DFT results

With r2SCAN meta-GGA, we obtain for BaGa$_{12}$O$_{19}$ in #186 an enthalpy of formation of -2.17 eV per atom.
Calculations on TaWSe4 in P-6m2 with r2SCAN+rVV10 yield an enthalpy of formation of -0.76 eV per atom.
With r2SCAN meta-GGA, we obtain for FeCoAs$_4$ in #10 an enthalpy of formation of -0.21 eV per atom.
With r2SCAN+rVV10, we obtain for KAmGeS$_4$ in #4 an enthalpy of formation of -1.32 eV per atom.
With r2SCAN meta-GGA, we obtain for Sr$_2$Au$_3$ZnSn$_4$ in #115 an enthalpy of formation of -0.55 eV per atom.
With r2SCAN+rVV10, we obtain for Y$_2$PTe in #160 an enthalpy of formation of -1.78 eV per atom.
Calculations on Y$_2$Ni$_4$Ga$_3$Sn in #115 with r2SCAN meta-GGA yield an enthalpy of formation of -0.57 eV per atom.
Calculations on Ta$_5$Mo$_4$Pt in #123 with r2SCAN meta-GGA yield an enthalpy of formation of -0.28 eV per atom.
Calculations on Rb$_2$Na$_3$I$_5$ in #12 with r2SCAN+rVV10 yield an enthalpy of formation of -1.54 eV per atom.
With r2SCAN meta-GGA, we obtain for Pm2P3N7 in C2/c an enthalpy of formation of -1.24 eV per atom.
Calculations on La₄TeSeS₂ in P2/m with r2SCAN+rVV10 yield an enthalpy of formation of -2.25 eV per atom.
Calculations on Ag$_2$SiTe$_3$ in #14 with r2SCAN+rVV10 yield an enthalpy of formation of -0.07 eV per atom.